Calculations on trigonal La3In2Ga in P-3m1 with HSE yield a ΔHf of -0.6 eV atom⁻¹. With r²SCAN, we obtain for tetragonal BaSrW2O8 in I-4m2 a ΔHf of -2.8 eV atom⁻¹. With HSE, we obtain for FeCo2NiN in P4/mmm a ΔHf of -0.1 eV atom⁻¹. With HSE, we obtain for rhombohedral GaAl3Sb3As in R3m (remark: doubtful: it includes the strain energy of another functional's geometry) a ΔHf of -0.3 eV atom⁻¹. With PET-MAD-S 1.6 (machine-learned potential), we obtain for trigonal HgCd2S2Te in P3m1 a ΔHf of -0.5 eV atom⁻¹. Calculations on rhombohedral Mg3Zn4S5Se2 in R3m with rev-vdW-DF2 (remark: doubtful: it includes the strain energy of another functional's geometry) yield a ΔHf of -1.0 eV atom⁻¹. With MS0, we obtain for hexagonal Na2Be2SbAs in P-6m2 (periodic 1/1 multilayer) a ΔHf of -0.3 eV atom⁻¹. Calculations on monoclinic Na2In2Se3Te in C2 with GGA-PBEsol yield a ΔHf of -0.7 eV atom⁻¹. Calculations on tetragonal AgIr2Cu in P4/mmm with HSE yield a ΔHf of 0.5 eV atom⁻¹. Calculations on tetragonal Sc2AgSi2 in P4/mbm with HSE yield a ΔHf of -0.7 eV atom⁻¹. With PBEsol+D3(BJ), we obtain for trigonal Cs6OTeS in P3m1 a ΔHf of -1.2 eV atom⁻¹. Calculations on orthorhombic LaIn2 in Imma with AM05 yield a ΔHf of -0.6 eV atom⁻¹. Calculations on Na4BaP2 in R-3m with optB88-vdW yield a ΔHf of -0.6 eV atom⁻¹. With r²SCAN, we obtain for monoclinic SrTiP2O8 in C2/m a ΔHf of -3.0 eV atom⁻¹. With GAM, we obtain for Tl3NbO4 in Imm2 (remark: doubtful: it includes the strain energy of another functional's geometry) a ΔHf of -1.5 eV atom⁻¹. With PET-OMat-S+D3(BJ) (machine-learned potential), we obtain for monoclinic LuAlCl6 in C2 a ΔHf of -2.2 eV atom⁻¹.